First-principles data

| compound | case | functional | remark | molecular adsorption energy (negative if bound) [eV] |
|---|---|---|---|---|
| bare (001) face of TiSi2 in the C54 structure (Strukturbericht notation) | bis(cyclopentadienyl)dimethylhafnium adsorbed, 1.57 nm² periodic slab model | rev-vdW-DF2//r²SCAN+rVV10 | not checked against measurements; a lower, reacted state exists; the slab has a lower form | -1.35 |
| clean (111) facet of Cu | tetrakis(dimethylamido)hafnium adsorbed on a full inhibitor layer of 3-hexyne (bound by hexyne → C6H9* + ½ H2; 2.7 per nm²), less one molecule per cell,, 1.48 nm² periodic slab model | optB88-vdW//r²SCAN+rVV10 | not checked against measurements | -1.08 |
| clean (0001) facet of Ru | tris(tert-butoxy)(hydroxy)silane adsorbed, 1.01 nm² periodic slab model | r²SCAN+rVV10 | crowded by its periodic images | -1.77 |
| amorphous Al2O3 surface bearing 7.2 OH groups per nm² | benzotriazole adsorbed, 1.11 nm² periodic slab model | r²SCAN+rVV10 | not checked against measurements; includes a surface proton's move; one patch of a glass that a learned potential made; the slab has a lower form | -1.57 |